Simulation summary

Within DFT-r2SCAN, LiPd2GaSe4 [P4/nmm] is found to have a volume of 22.4 Å³ per atom. Within DFT-r2SCAN, IrPd2B [Pnma] is found to have a volume of 12.6 Å³ per atom. Within DFT-r2SCAN, the (101) surface of Hf3Au4Sn4 [Pmn21] is found to have a surface energy of 1.05 J/m². the Mn7O8 (311) surface [Fm-3m] was studied in DFT-r2SCAN (remark: may be polar), where its surface energy equals 1.17 J/m². Pt4Sn [Cmmm] was studied in DFT-r2SCAN, where its density equals 18.54 g/cm³, its cohesive energy equals 5.49 eV/atom and its states at Fermi level equals 0.569 per eV per atom. Within r²SCAN+rVV10, Ge3As2Te6 [R-3m] is found to have a formation energy of -0.01 eV per atom. BeHgGe2As4 [I-4] was studied in DFT-HSE06, where its computed band gap equals 0.89 eV. Ti11MoSn6 [P-31m] was studied in DFT-r2SCAN, where its density equals 6.80 g/cm³, its energy above competing phases equals 43 meV/atom, its cohesive energy equals 4.60 eV/atom and its states at Fermi level equals 0.41 per eV per atom.